Within r2SCAN+D4, for the best-conducting or the mean polarisation, Hf1 Se10 Ti4 (C2/m, monoclinic) is found to have a threshold energy for interband transitions to give ε″ = 1 (most conductive or averaged polarisation) of 0.37 eV. C3 Hf4 N1 (R3̄m, rhombohedral) was studied in r2SCAN, for the best-conducting or the mean polarisation, where its threshold energy for interband transitions to give ε″ = 1 (most conductive or averaged polarisation) equals 0.30 eV.